Computed values

La<sub>2</sub>NiCuGe<sub>4</sub> (C2, No. 5)
functional: GAM
density of states within about 0.4 eV of the Fermi energy: 0.418 states/eV per atom

Ca<sub>2</sub>AgZn<sub>2</sub>P<sub>3</sub> (P6<sub>3</sub>/mmc, No. 194), neutral antisite phosphorus on the zinc sublattice (PZn), 48-atom cell, μ<sub>i</sub> = μ<sub>i</sub>(pure element)
functional: optPBE-vdW
remark: doubtful: it includes the strain energy of another functional's geometry
E<sub>f</sub>: 2.39 eV

RhAsP(010) slab (P2<sub>1</sub>/c, No. 14), 11.8 Å slab
functional: DFT (r2SCAN)
surface energy γ: 1.42 J/m²

SrMgAg<sub>2</sub>Ga<sub>2</sub>(10-10) slab (P-3m1, No. 164), 11.6 Å slab
functional: DFT (r2SCAN)
⟨d<sub>NN</sub>⟩: 2.760 Å
extent of the slab's atomic coordinates along the surface normal: 10.36 Å
shortest interatomic contact: 2.555 Å

AuAlClBr<sub>3</sub>, freestanding sheet
functional: TASK
remark: doubtful
electron affinity χ: 2.76 eV

K2CdGeSe4 (I-42m), (100) surface, 11.9 Å film
functional: r2SCAN+D3(BJ)
electron affinity χ: 3.57 eV

δ-Pd2Al3 (P-3m1), (11-20) surface, 8.4 Å film
functional: optPBE-vdW
surface energy γ: 1.38 J/m²

V8Rh (I4/mmm)
functional: DFT (r2SCAN)
a-axis length: 8.913 Å
length of lattice vector c: 2.992 Å

Mo3Ni (Pm-3n)
functional: DFT (PBEsol)
bulk modulus B<sub>0</sub>: 270 GPa

RbCaCl<sub>3</sub>(100) slab (P4/mbm, No. 127), 11.1 Å slab
functional: r2SCAN+D4
ionization potential: 7.37 eV

Pd<sub>2</sub>Te<sub>3</sub> (R-3m, No. 166)
functional: vdW-DF2
density of states within about 0.4 eV of the Fermi energy: 0.558 states/eV per atom

epsilon-Ti<sub>2</sub>N(001) slab, 6.0 Å slab
functional: DFT (r2SCAN)
surface energy γ: 2.85 J/m²

Hf<sub>4</sub>SnC<sub>2</sub>Se (P-6m2, No. 187), chlorine substitutional on selenium (ClSe), substituted fraction x = 1/4
functional: DFT (r2SCAN)
density of states within about 0.4 eV of the Fermi energy: 0.288 states/eV per atom

BaCa3Se4 (P4/mmm), (110) surface, 15.3 Å film
functional: DFT (PBEsol)
surface energy γ: 0.30 J/m²

A15 Mo3Si (Pm-3n), Ga substituting for Mo, 1 in 24
functional: r2SCAN-L
density of states within about 0.4 eV of the Fermi energy: 0.509 states/eV per atom

AgTlSn<sub>2</sub>Cl<sub>6</sub> (P1, No. 1)
functional: DSH
calculated max. energy gap near E<sub>F</sub>: 4.199 eV
calculated E<sub>LUMO</sub> − E<sub>HOMO</sub>: 4.199 eV

AgC4N3 (Ima2), sheet, 1 layer
functional: r2SCAN+D3(BJ)
remark: doubtful
conduction-band effective mass: 2.88 m_e

ordered Hf<sub>0.25</sub>Ti<sub>0.75</sub>N (I4/mmm, No. 139), neutral nitrogen vacancy (VN) (next to 2 Hf and 4 Ti), 32-atom cell, μ<sub>i</sub> = μ<sub>i</sub>(pure element)
functional: MS-B86bl
remark: doubtful: it includes the strain energy of another functional's geometry
E<sub>f</sub>: 2.68 eV

PdIn (P2<sub>1</sub>3, No. 198)
functional: DFT (r2SCAN)
a-axis length: 5.228 Å
theoretical density: 10.28 g cm⁻³
⟨d<sub>NN</sub>⟩: 2.754 Å
shortest interatomic contact: 2.754 Å

Cs<sub>2</sub>GeBr<sub>5</sub>I (I4mm, No. 107)
functional: PET-OMat-S (machine-learned potential)
c<sub>44</sub>: 4.04 GPa
max. Γ phonon freq. (computed cell): 198.9 cm-1
ν<sub>H</sub>: 0.302
polycrystalline P-wave velocity: 1.766 km/s
isotropic aggregate V<sub>S</sub>: 0.941 km/s
Debye temperature from elastic constants: 91.74 K

HfMo<sub>2</sub>O<sub>8</sub>, freestanding sheet
functional: hybrid DFT (HSE06)
calculated max. energy gap near E<sub>F</sub>: 4.721 eV
calculated E<sub>LUMO</sub> − E<sub>HOMO</sub>: 4.721 eV

Ti2Cr (I4/mmm), (101) surface, 5.8 Å film
functional: TM
density of states within about 0.2 eV of the Fermi energy: 1.450 states/eV per atom

YScGe<sub>2</sub>O<sub>7</sub> (C2, No. 5), neutral antisite scandium on the germanium sublattice (ScGe), supercell size: 33 atoms
functional: DFT (LDA)
total magnetic moment per cell: 1 Bohr magnetons
highest spin moment of any atom: 0.337 Bohr magnetons

SrGa<sub>5</sub> (P6/mmm, No. 191)
functional: PET-OMAD-S (machine-learned potential)
formation enthalpy: -0.28 eV atom⁻¹